Computed values

| Crystal | System | Functional | Remark | Result |
|---|---|---|---|---|
| SiH3CH3 on the Co/Si-terminated (100) surface of CoSi at an initial CH3 coverage of 6.8 nm⁻² | 1.17 nm² cell | rev-vdW-DF2 | this method missed its lab check on clean surfaces | E_ads (negative if bound) -0.45 eV |
| AlH2(Me-amd) adsorbed on Al/Cu-terminated η2-CuAl(001) (axes b < c < a) | Me-amd: N,N'-dimethylacetamidinate | optB88-vdW//rev-vdW-DF2 | the same calculation in rev-vdW-DF2 missed its lab check | E_ads (negative if bound) -2.49 eV; formation energy relative to Al(s), CH4(g), NH3(g) and H2(g) 1.34 eV |